Crystal, Space group, System, Method, Remark, Result
rhombohedral LaPd2Ga, "R-3m, rhombohedral", "(11-20) surface plane, 6.6 Å film", r2SCAN, -, specific surface energy 1.17 J m-2
tetragonal MgHfIr2, "P4/mmm, tetragonal", -, r2SCAN, -, heat of formation -0.88 eV atom⁻¹
MnFe3Co, Imm2, -, r2SCAN, doubtful: it includes the strain energy of another functional's geometry, heat of formation 0.35 eV atom⁻¹
L12 TiIr3, -, "yttrium substitutional on titanium (Y_Ti), 1 in 8", LDA, -, electronic DOS in a window of about ±0.4 eV centered on the Fermi energy 0.795 states/eV per atom
trigonal Ba5V5O14, "P-3m1, trigonal", "hafnium substitutional on vanadium (Hf_V) (site 2 of 3), 1 in 5", r2SCAN, doubtful, energy of substitution -1.82 eV
Ca2Zn3InGa4, C222, "Zr substituting for Ca, 1 in 6", MACE-MPA-0 (machine-learned potential), -, energy of substitution 1.20 eV
orthorhombic Mg3In2Ga, "Cmmm, orthorhombic", "(010) surface plane, 13.6 Å film", HSE06, -, calculated Eg 0.00 eV
tetragonal MnNiZn6, "P4/mmm, tetragonal", "copper substitutional on nickel (Cu_Ni), 1 in 4", PBEsol, doubtful, cell spin magnetic moment 11.39 Bohr magnetons
monoclinic MgZn2Te3, "Cc, monoclinic", "(010) surface plane, 13.2 Å film", PET-OMat-S (machine-learned potential), -, specific surface energy 0.27 J m-2
Sc3Pd2In3, P-62m, "(10-10) surface, 6.4 Å film", HISS, -, calculated Eg 0.00 eV
hexagonal Ca2Cu3Ge, "P6_3/mmc, hexagonal", "(10-10) surface plane, 9.2 Å film", PET-MAD-S 1.6 (machine-learned potential), -, specific surface energy 0.86 J m-2
tetragonal Ba2PbRuO6, "I4/m, tetragonal", "neutral missing oxygen atom (v_O) (6-fold site), 30-atom cell", r2SCAN+rVV10, -, electronic DOS in a window of about ±0.4 eV centered on the Fermi energy 0.128 states/eV per atom; degree of spin polarisation around EF 42.54 %; cell spin magnetic moment 8.572 Bohr magnetons; highest spin moment of any atom 1.788 Bohr magnetons
tetragonal Cr4Ga, "I4/m, tetragonal", -, PBEsol, -, stiffness matrix element C33 412.4 GPa; stiffness matrix element C44 135.4 GPa; VRH Poisson's ratio 0.281; longitudinal wave velocity of the polycrystalline aggregate 7.187 km s⁻¹; transverse elastic wave velocity in the polycrystal 3.964 km s⁻¹; Debye temperature ΘD from the average sound velocity 580.6 K
monoclinic NaMnSi2O6, "C2/c, monoclinic", "(110) surface plane, 12.6 Å film", r2SCAN+rVV10, -, CBM depth below vacuum 5.10 eV
CsKZn2As2, P-3m1, -, HSE06, -, calculated largest Eg near the Fermi energy 1.130 eV; calculated E_gap (HOMO-LUMO) 1.130 eV
Fe2AgS3, Cmce, "N substituting for S (4-fold site), 1 in 12", PBEsol, -, electronic DOS in a window of about ±0.4 eV centered on the Fermi energy 0.678 states/eV per atom
cubic magnesium methanide, "Fm-3m, cubic", "(110) surface plane, 11.5 Å film", r2SCAN, -, specific surface energy 1.49 J m-2
monoclinic BaBi2O4, "C2/m, monoclinic", -, MS0, -, conduction-band effective mass 0.42 m0
rhombohedral AuBi2Sb, "R-3m, rhombohedral", "(10-10) surface plane, 6.2 Å film", HISS, doubtful, work function φ 4.61 eV
tetragonal Y2Sc2CSb2, "I4/mmm, tetragonal", -, PBEsol, -, heat of formation -1.01 eV atom⁻¹
monoclinic Pt2Cu3, "Pm, monoclinic", "neutral copper on the platinum site (Cu_Pt) (site 1 of 4), 30-atom cell, Cu-rich", r2SCAN, -, energy of formation -0.20 eV
Mg3Pd12Al, P4/mmm, "neutral Mg-on-Pd antisite (site 5 of 5), 32-atom cell, from the pure elements", r2SCAN, -, energy of formation -1.01 eV
RbGaCr2O8, C2/m, "V substituting for Cr, 1 in 6", HSE06, -, calculated largest Eg near the Fermi energy 2.002 eV; calculated E_gap (HOMO-LUMO) 2.002 eV; cell spin magnetic moment 1 Bohr magnetons; highest spin moment of any atom 0.759 Bohr magnetons
orthorhombic NbTi5Si6, "Immm, orthorhombic", "germanium substitutional on silicon (Ge_Si) (site 1 of 3), 1 in 12", r2SCAN, -, energy of substitution 0.20 eV
trigonal KNaPH, "P3m1, trigonal", "(11-20) surface plane, 12.4 Å film", PBEsol, -, specific surface energy 0.40 J m-2
monoclinic CdZn5O6, "C2/m, monoclinic", "neutral missing oxygen atom (v_O) (next to 6 Zn), 24-atom cell", HSE06, -, calculated largest Eg near the Fermi energy 1.271 eV; calculated E_gap (HOMO-LUMO) 1.271 eV
La4RhO7, C2/m, -, HSE06, -, electronic DOS in a window of about ±0.4 eV centered on the Fermi energy 0.151 states/eV per atom
A15 Ti3Au, -, "lead substitutional on titanium (Pb_Ti), 1 in 24", r2SCAN+SOC, -, energy of substitution 1.36 eV
triclinic SrPd2Bi2, "P-1, triclinic", -, PBEsol, -, electronic DOS in a window of about ±0.4 eV centered on the Fermi energy 0.468 states/eV per atom
tetragonal CuSiP2, "I-42d, tetragonal", -, MS1, -, calculated Eg 0.00 eV
tetragonal Zr2TiGe2, "P4/mbm, tetragonal", -, OFR2, -, electronic DOS in a window of about ±0.2 eV centered on the Fermi energy 0.969 states/eV per atom
monoclinic Be2ZnSe3, "Cc, monoclinic", "arsenic substitutional on selenium (As_Se) (site 1 of 3), 1 in 18", HLE17, -, cell spin magnetic moment 0.996 Bohr magnetons; highest spin moment of any atom 0.326 Bohr magnetons